According to transition-state theory on optB88-vdW//r2SCAN+rVV10 (no better than guessing on published processes), the initial uptake of trimethylaluminium after the inhibitor acetic acid (100 Pa; a full layer wherever it stays) on bare Cu(111) surface relative to amorphous SiO2 with 4.1 OH nm⁻² (precursor pressure at the surface 10 Pa) (remark: r2SCAN+rVV10 missed its lab check on sticking probabilities; first steps on ideal surfaces, not a film's selectivity; one patch of a glass that a learned potential made; the limits are for a further step that takes 1 s or no time; the slab has a lower form; this approach missed its lab check on selectivity; uptake on Cu(111) is rough; uptake on SiO2 may be too low) has a minimum log10 ratio of the uptake rate on Cu(111) to that on SiO2 at 150 °C of -4.7 and an upper limit of log10 of the uptake rate on Cu(111) over that on SiO2 at 150 °C of -1.3.